First-principles data

Crystal, Space group, System, Method, Remark, Result
hydrogenated amorphous SiCN with 39 atomic percent hydrogen (simulated as Si36N22C28H54), -, "one CO2 molecule, at one supercell's bottleneck, with a closest C–H contact of 2.02 Å and its centre 1.9 Å from the nearest atom of the empty host", r²SCAN on r²SCAN+rVV10 geometries, "not checked against measurements; the glass is a bond-switching model; for the intact gas, which may also react with the glass", "barrier to permeation (highest point of the easiest path through the glass, relative to the free gas) 0.45 eV; barrier to diffusion (highest point of the easiest path through the glass, relative to the lowest site) 0.52 eV"
YCoGe2, Cmcm, "after r2SCAN structural relaxation, unit cell with c < a < b", PBEsol + Boltzmann transport with a constant mean free path, not checked against measurements, "transverse orbital magnetoresistance Δρ/ρ (averaged over three axes, with field times mean free path at 100 T nm) 1.6 %; transverse orbital magnetoresistance Δρ/ρ (averaged over three axes, with field times mean free path at 1000 T nm) 39 %; longitudinal orbital magnetoresistance Δρ/ρ (averaged over three axes, with field times mean free path at 100 T nm) 0.79 %; longitudinal orbital magnetoresistance Δρ/ρ (averaged over three axes, with field times mean free path at 1000 T nm) 18 %"
YOBr⁻(g) → YBr(g) + O⁻(g), -, -, ωB97M-V//ωB97X-D3(BJ), not checked against measurements, dissociation energy at 0 K 6.45 eV
amorphous In-Zn oxide (In:Zn = 1:3), -, "O atom (bonded to 1 In and 3 Zn; to 4 Zn without the defect; 3.23 Å from the defect) at an O vacancy holding two H (charge +2; as one H on metal and a hydroxyl; the missing O was bonded to 1 In and 3 Zn; nearest metals Zn at 1.9 Å, Zn at 1.9 Å, In at 2.4 Å, Zn at 2.5 Å and Zn at 3.0 Å)", LAK on r²SCAN geometries, such values missed their lab check; a learned potential made the glass, quadrupole coupling C_Q of ¹⁷O -2.05 MHz
OH-terminated amorphous SiO2 (4.1 OH/nm²), -, "reaction O-H* + SiH2(NEt2)2 → O-SiH2(NEt2)* + HNEt2 (first ligand exchange), A = 1.45 nm² per surface cell", rev-vdW-DF2//r²SCAN+rVV10, not checked against measurements; one patch of a glass that a learned potential made, "adsorption energy before reaction (negative if bound) -1.13 eV; reaction energy (from the separated reactants to the separated products) -1.10 eV; reaction energy (from the separated reactants to the separated products, at the best site found) -1.30 eV"
a-Al2O3/ZnO(11-20), -, mean line of the regular O atoms inside the amorphous Al2O3 in a stack, r²SCAN ΔSCF on HSE06 geometries, one small model of the interface; includes this model's interface dipole, "core-level O 1s binding energy (from the valence band maximum of ZnO, calibrated to one measured line) 529.68 eV"
a-Al2O3 with a surface OH coverage of 7.2 per nm², -, "reaction MoCl5 → MoCl4* + Cl* at a full inhibitor layer of iodoethane (bound by EtI + H* → C2H5* + HI; 4.5 per nm²), less one molecule per cell,, A = 1.11 nm² per cell", optB88-vdW//r²SCAN+rVV10, "not checked against measurements; a product has no bond to the surface, and might desorb; a surface atom is drawn up, over an unknown barrier; one patch of a glass that a learned potential made; other bonds change too; the slab has a lower form", reaction energy (from the separated reactants to the adsorbed products) -1.87 eV
baddeleyite-type HfO2, -, "La substitutional on Hf, charge +1, spin 1, about C1 symmetry, nucleus: Hf with 7 O at 2.02 to 2.29 Å, 3.92 Å from the atom with the most spin", HSE06 hybrid DFT, "a lower, rearranged state exists", net spin on the atom (in its Voronoi cell) 0.005 electrons; net p spin on the atom (in its PAW sphere) 0.002 electrons; net d spin on the atom (in its PAW sphere) 0.002 electrons
aqueous Si-N acid hydrolysis of Si(NH2)F2-NH2 (SiN cluster model) with H3O⁺, -, "with 3 extra explicit water molecules and 1 M etchant, via an associative route", PBE0-D3(BJ)/SMD//B3LYP-D4, this method missed its lab check, "Gibbs energy of the reactant complex relative to the separated reactants (25 °C) 23.8 kJ/mol; Gibbs energy of the first intermediate relative to the separated reactants (adduct, 25 °C) -15.6 kJ/mol; Gibbs energy of the second transition state relative to the separated reactants (H transfer, 25 °C) -18.6 kJ/mol; Gibbs energy of the second intermediate relative to the separated reactants (adduct, 25 °C) -28.5 kJ/mol; Gibbs energy of the third intermediate relative to the separated reactants (adduct, 25 °C) -29.5 kJ/mol; Gibbs energy of the fourth intermediate relative to the separated reactants (adduct, 25 °C) -69.3 kJ/mol"
clean Mo(110) single-crystal surface, -, "ordered monolayer of the alkyne C10H18 (R-C≡CH → RCC* + ½ H2, R = octyl)", rev-vdW-DF2, "not checked against measurements; a small difference, which magnifies errors", "reaction energy per added molecule (on going from 3.58 to 4.09 per nm², negative if favourable) -3.3 eV; reaction energy per added molecule (on going from 4.09 to 4.77 per nm², negative if favourable) -3.7 eV"
single Mo dopant replacing a host atom 4.1 Å under the Cu(111) surface, -, -, BEEF-vdW on rescaled rev-vdW-DF2 geometries, the same calculation in rev-vdW-DF2 missed its lab check on pure metals, "substitution energy (Mo taken from solid Mo, Cu returned to solid Cu) 1.85 eV"
atomic hydrogen adsorbed on the Ru(0001) surface at a cyclopentadienyl precoverage of 1.9 nm⁻², -, in-plane cell area 1.59 nm², rev-vdW-DF2, this method missed its lab check on clean surfaces; the clean surface's cell may differ in width, change in adsorption energy from the clean surface (positive if weaker) 0.03 eV
4H-SiC, P63mc, "Zr on Si's site, 4H polytype, charge 0, on the Si site with 4 C at 1.88 to 1.89 Å, atom: C with 3 Si at 1.84 to 1.85 Å and 1 Zr at 2.11 Å, 2.1 Å from the defect", HSE06 ΔSCF on r²SCAN geometries, such values missed their lab check, core-level C 1s binding-energy shift (relative to the same site in the perfect crystal) -0.67 eV; core-level C 1s binding-energy shift (relative to the mean over C's sites in the perfect crystal) -0.69 eV
"a free-standing (01-12) film of 8 cation layers cut from α (corundum, R-3c) Ga2O3", -, "indexed on a 5.0 × 5.0 × 13.4 Å cell, with 1 H2O taken up on each face per 27 Å² cell", one-shot HSE06 on r²SCAN+rVV10 orbitals and geometries, not checked against measurements; sensitive to the arrangement of H, "change in ionisation energy from the bare film (from the bulk band edge, mean of both faces) -0.23 eV"
gas-phase reaction Zn(acac)2 → Zn(acac) + acac, -, acac: acetylacetonato, a collision-limit estimate on CCSD(T)//PBE0-D3(BJ), not checked against measurements, log10 of an upper bound on the high-pressure rate constant in s⁻¹ (200 °C) -26.5; log10 of an upper bound on the high-pressure rate constant in s⁻¹ (300 °C) -18.2; log10 of an upper bound on the high-pressure rate constant in s⁻¹ (400 °C) -12.3
amorphous InGaZnO_x (In/Ga/Zn molar ratio 4/2/3), -, "O atom (neighbours Ga at 1.90 Å (which has 4 O), Ga at 1.99 Å (4 O), In at 2.19 Å (5 O), In at 2.54 Å (5 O); 2.11 Å from the defect) at an O vacancy (charge +2; the missing O was bonded to 3 In; nearest metals In at 2.3 Å, In at 2.4 Å, In at 2.7 Å, Ga at 3.0 Å and Zn at 3.1 Å), 1 eV smearing, energy calibration from the experimental ZnO peak position", LAK with a full core hole on r²SCAN geometries, such values missed their lab check; a learned potential made the glass; includes a lasting rearrangement of the glass, onset of the O K-edge absorption (where the cross-section reaches 0.25 Mb) 531.80 eV; centroid of the O K-edge absorption (over 528 to 548 eV) 538.60 eV; peak energy of the O K-edge absorption (1st of 4 peaks) 533.2 eV; peak energy of the O K-edge absorption (2nd of 4 peaks) 535.4 eV; peak energy of the O K-edge absorption (3rd of 4 peaks) 538.2 eV; peak energy of the O K-edge absorption (4th of 4 peaks) 546.3 eV
the reaction Al(CH3)F2* → Al(CH3)F* + F* on Al/Ni-terminated NiAl(110), -, -, harmonic transition-state theory on optB88-vdW//rev-vdW-DF2, the same calculation in rev-vdW-DF2 missed its lab check on barriers, "log10 of the forward rate constant in s⁻¹ (200 °C) 5.8; log10 of the forward rate constant in s⁻¹ (300 °C) 7.1; log10 of the forward rate constant in s⁻¹ (400 °C) 8.0; log10 of the backward rate constant in s⁻¹ (300 °C, per site at unit coverages) 12.3; log10 of the reaction probability per collision from the gas (300 °C) 0.0"
C* on Ir(211) with 3.7 pre-adsorbed O* per nm², -, in-plane cell area 1.09 nm², rev-vdW-DF2, -, net Bader charge on the adsorbate -0.61 e; work function change on adsorption 0.07 eV; highest harmonic wavenumber of the adsorbate 597 cm-1
gaseous VCp⁺, -, "quartet, cation of: (cyclopentadienyl)vanadium", ωB97X-D3(BJ), -, Hirshfeld charge on the V atom 0.77 e; Hirshfeld charge on the cyclopentadienyl ligand 0.23 e; Hirshfeld spin population on the V atom 2.87; Hirshfeld spin population on the cyclopentadienyl ligand 0.14
gaseous SiH2(iBu), -, name: dihydrido(isobutyl)silicon, B2GP-PLYP-D3(BJ)//ωB97X-D3(BJ), -, adiabatic electron affinity 1.12 eV
otherwise clean Si(001)-2×1, -, "band of the Ge-H stretch of GeH bonded to three Si (one mode per cell) at the reacting site before the step Cl* + H* → HCl(g) (at neighbouring atoms of two dimers in one row (Ge-Cl and Ge-H)), 2.4 nm² cell", r²SCAN+rVV10, "not checked against measurements; this method's intensities are noisy on Si and Ge, and weak ones by twofold or more", "infrared intensity (per cell, field normal to the surface) 15 km/mol"
amorphous In-Ga-Zn oxide (In:Ga:Zn = 1:3:6), -, "O atom (bonded to 1 Ga and 3 Zn; 3.39 Å from the defect) at interstitial H (charge +1; as a hydroxyl; nearest metals Zn at 2.2 Å, Zn at 2.4 Å, Zn at 2.4 Å, Ga at 2.6 Å and Zn at 2.8 Å)", r2SCAN meta-GGA, "not checked against measurements; a learned potential made the glass; includes a lasting rearrangement of the glass; without the cell's charged background, about 0.2 eV higher per unit of positive charge; with the core hole its sign may differ", initial-state O 1s binding-energy shift (relative to its element's mean in the defect-free film) 0.06 eV; initial-state O 1s binding-energy shift (relative to the same atom without the defect) 0.07 eV
gas-phase electron-impact dissociative ionization e + SiClI2 → SiI2⁺ + Cl + 2e, -, -, B2GP-PLYP-D3(BJ)//ωB97X-D3(BJ), not checked against measurements, thermochemical threshold energy at 0 K 11.54 eV
YNiAl2, Cmcm, "DFT-r2SCAN optimised structure, a_0 < c_0 < b_0", PBEsol + Boltzmann transport with a constant relaxation time, the same calculation in r2SCAN missed its lab check on Hall coefficients for a constant mean free path; a component's sign depends on the scattering that is assumed; so anisotropic that a polycrystal's value can lie far from the mean, ordinary weak-field Hall coefficient at 295 K (negative if electron-like) (field along a) -0.015 ×10⁻¹⁰ m³/C; ordinary weak-field Hall coefficient at 295 K (negative if electron-like) (field along b) 2.91 ×10⁻¹⁰ m³/C; ordinary weak-field Hall coefficient at 295 K (negative if electron-like) (field along c) 3.66 ×10⁻¹⁰ m³/C; ordinary weak-field Hall coefficient at 295 K (negative if electron-like) (averaged over directions) 2.19 ×10⁻¹⁰ m³/C